With DFT-PBEsol, we obtain for WO2 (P42/mnm) (in the unit cell of HfO2) a density of electronic states g(E) within roughly 0.2 eV on either side of the Fermi level of 0.838 states/eV per atom. With DFT-r2SCAN, we obtain for Mg2ZnO3 (P-3m1) (remark: without LO-TO splitting) a highest Γ-point phonon frequency of 618 cm-1. Calculations on Ti2PdCoSi4 (Pm) with MS2 yield a density of electronic states g(E) within roughly 0.2 eV on either side of the Fermi level of 0.344 states/eV per atom. With MACE-MPA-0 (machine-learned potential), we obtain for PdPtGeSi (Pm) a bulk modulus B0 of 144 GPa.